Computed values

Within r²SCAN, diffusion of the pair of substitutional O and a vacancy on N sites along the Σ5 (001) twist grain boundary in rock-salt TiN (remark: not checked against measurements) is found to have a segregation energy relative to the same defect in bulk TiN (negative = favourable) of -1.83 eV.